Computed values

| Crystal | Space group | Method | Result |
|---|---|---|---|
| In3GaO6 | R-3 | an optimally tuned hybrid (PBE-based, with a spin-orbit correction) | calculated excess of the least direct gap over the band gap, by the optimally tuned hybrid 0.07 eV |
| AlN | - | an optimally tuned hybrid (PBE-based) | calculated excess of the least direct gap over the band gap, by the optimally tuned hybrid 0.00 eV; tuned share of exact exchange at short range 30.1 %; spread of the Wannier function that it's tuned on 1.29 Å² |
| LuCuO2 | R-3m | an optimally tuned hybrid (PBE-based, with a spin-orbit correction) | calculated excess of the least direct gap over the band gap, by the optimally tuned hybrid 0.13 eV |
| PbGeO3 | R-3 | an optimally tuned hybrid (PBE-based, with a spin-orbit correction) | calculated excess of the least direct gap over the band gap, by the optimally tuned hybrid 0.25 eV |
| zinc-blende MgSe | F-43m | an optimally tuned hybrid (PBE-based, with a spin-orbit correction) | calculated excess of the least direct gap over the band gap, by the optimally tuned hybrid 0.00 eV |
| TlGaTe2 | I4/mcm | an optimally tuned hybrid (PBE-based, with a spin-orbit correction) | calculated excess of the least direct gap over the band gap, by the optimally tuned hybrid 0.00 eV |
| trigonal Y2O2S | - | an optimally tuned hybrid (PBE-based, with a spin-orbit correction) | calculated excess of the least direct gap over the band gap, by the optimally tuned hybrid 0.21 eV |
| clinopyroxene MgGeO3 | - | an optimally tuned hybrid (PBE-based, with a spin-orbit correction) | calculated excess of the least direct gap over the band gap, by the optimally tuned hybrid 0.13 eV |
| CuHg2BS4 | I-4 | an optimally tuned hybrid (PBE-based, with a spin-orbit correction) | calculated excess of the least direct gap over the band gap, by the optimally tuned hybrid 0.00 eV |
| Ag2InAlO4 | P-3m1 | an optimally tuned hybrid (PBE-based, with a spin-orbit correction) | calculated excess of the least direct gap over the band gap, by the optimally tuned hybrid 1.00 eV |
| 4H-ZnS | - | an optimally tuned hybrid (PBE-based, with a spin-orbit correction) | calculated excess of the least direct gap over the band gap, by the optimally tuned hybrid 0.00 eV |
| hexagonal La2O2S | - | an optimally tuned hybrid (PBE-based, with a spin-orbit correction) | calculated excess of the least direct gap over the band gap, by the optimally tuned hybrid 0.34 eV |
| ScGaO3 | C2/m | an optimally tuned hybrid (PBE-based, with a spin-orbit correction) | calculated excess of the least direct gap over the band gap, by the optimally tuned hybrid 0.00 eV |
| MgZn3Se4 | P-43m | an optimally tuned hybrid (PBE-based, with a spin-orbit correction) | calculated excess of the least direct gap over the band gap, by the optimally tuned hybrid 0.00 eV |
| LiSi2N3 | Cmc2_1 | an optimally tuned hybrid (PBE-based) | calculated excess of the least direct gap over the band gap, by the optimally tuned hybrid 0.49 eV; tuned share of exact exchange at short range 29.5 %; spread of the Wannier function that it's tuned on 1.33 Å² |
| La2SeS2 | P-3m1 | an optimally tuned hybrid (PBE-based, with a spin-orbit correction) | calculated excess of the least direct gap over the band gap, by the optimally tuned hybrid 0.19 eV |